Sc₅GaTe₄ in I4/m, no. 87 was studied in r²SCAN+rVV10, where its theoretical band-gap energy equals 0.00 eV. Cd₂HgZnS₄ in P1, no. 1 was studied in WC, where its average volume per atom equals 23.2 Å^3/atom.